Computed values

r²SCAN, with a core hole predicts that Nb2Ni3Ge (P63/mmc, hexagonal) (element: Ge) has a mean Ge 3d5/2 binding energy with a core hole of 28.56 eV and a range of the Ge 3d5/2 binding energies over the sites of 0.00 eV.